DFT results

We ran DFT-r2SCAN on SnTaO3 (space group C2) and found that its shortest Ta–neighbor distance in the first coordination shell is 1.930 Å and its longest Ta–neighbour distance in the first coordination sphere is 2.021 Å.

When Co2Pt5Ge3Si5 (space group R3m, No. 160) is calculated with DFT-PBEsol, the mean density of states in a window of roughly ±0.4 eV centred on E_F is 0.548 states/eV per atom.

When C3F5AuClN (space group P21/m, No. 11) is calculated with r2SCAN+D3(BJ), the calculated electronic band gap is 3.32 eV.

We ran DFT-PBEsol on Cu3InSe6 (space group Cmmm, No. 65) and found that its volume is 20.9 Å³/atom.